Simulation summary

* L12 Pd3Sn (111) in Pm-3m, 13.8 Å slab: HSE06 work function Φ 4.8 eV
* HfRu, (110) surface slab, ~9 Å thick, outermost Hf replaced by Al: vdW-DF-cx work function Φ 4.7 eV
* IrRu (110) in P4/mmm, 3.8 Å slab: PBEsol work function Φ 5.4 eV
* Cd, (111) film, about 13 Å thick, with Ge for the outermost Cd: rSCAN work function Φ 4.4 eV
* MoPdS6Ti in Cm, free-standing 2D crystal, thickness of 2 layers: PBE (remark: doubtful) work function Φ 5.6 eV
* α-titanium (0001), 13.9 Å slab: LDA work function Φ 4.6 eV; vs observed: work function 4.45 eV (hcp, (0001) face)
* rock-salt PbSe in Fm-3m, (110) surface, 6.6 Å film: PBE work function Φ 4.4 eV
* Ti2C in Fd-3m, (001) surface, 8.6 Å film: LDA work function Φ 4.0 eV
* molybdenum mononitride, (11-20) surface slab, with a thickness of about 7 Å: PBE work function Φ 4.3 eV
* S2Se2SnTi in Pm, free-standing 2D crystal, 1 ML: r2SCAN+D3(BJ)-ATM (remark: doubtful) work function Φ 6.1 eV
* Cu2Mn (0001) in P-3m1, 12.5 Å slab: PBE (remark: doubtful) work function Φ 5.0 eV
* CdIr4 (10-11) in R-3m, 7.1 Å slab: PBEsol work function Φ 4.9 eV
* TaW3Ag in Cm, (010) surface, 6.8 Å film: r2SCAN work function Φ 4.8 eV
* MnNi3, (111) surface slab, ~8 Å thick, outermost Ni replaced by Pd: PBEsol work function Φ 5.2 eV
* titanium(II) selenide (10-10) in P6_3/mmc, 5.8 Å slab: rev-vdW-DF2 work function Φ 4.1 eV
* ScNbB2 in Pmn21, (100) surface, 4.7 Å film: r2SCAN work function Φ 3.5 eV
* stannic sulfide, arsenic at the sulfur position in a sheet, site fraction 1/24: PBE+D3(BJ) (remark: doubtful) work function Φ 6.5 eV
* GeSb2Se2Te2 in R3m, free-standing 2D crystal, thickness of 2 layers: rev-vdW-DF2 (remark: doubtful: the k-mesh, or the interpolation on it, may be too coarse) work function Φ 4.3 eV
* N2SrV (010) in P2_1/c, 11.0 Å slab: HSE06 work function Φ 3.3 eV
* ordered Hf0.6Ti0.4N (100) in C2/m, 18.2 Å slab: PBE work function Φ 4.1 eV
* Cd3Th, (0001) surface slab, ~10 Å thick, outermost Cd replaced by Ag: r2SCAN+SOC work function Φ 3.7 eV
* B2 ruthenium monoaluminide (110), 6.4 Å slab: PBE work function Φ 4.7 eV
* titanium monosilicide, (010) surface slab, ~12 Å thick, outermost Ti replaced by V: PBEsol work function Φ 4.0 eV
* PtSTe in P6_3mc, free-standing 2D crystal, thickness of 2 layers: LDA (remark: doubtful) work function Φ 4.5 eV
* S2Se2VW, free-standing 2D crystal: PBEsol (remark: doubtful) work function Φ 5.8 eV
* ordered Hf0.5Zr0.5N (010) in C2/m, 4.8 Å slab: PBE work function Φ 3.4 eV
* NbWSe4 in Pmmn, sheet, 2 layers: r2SCAN+rVV10 work function Φ 5.6 eV
* PdNiSi in Amm2, (010) surface, 22.5 Å film: PBEsol work function Φ 4.9 eV
* NiRu (110) in P4/mmm, 7.2 Å slab: PBEsol work function Φ 5.1 eV
* Ir2Ni, (0001) surface slab, ≈13-Å-thick layer, film plane {111} in the underlying cubic frame, outermost Ir exchanged for Ru: PBE work function Φ 5.3 eV
* B1 zinc monoxide (110), 9.2 Å slab: PBE work function Φ 5.2 eV; vs observed: ZnO (wurtzite, P63mc): work function 4.5 eV (nominal, varies with doping and surface)
* C4Si in R-3m, (10-11) surface, 9.5 Å film: PBE work function Φ 5.1 eV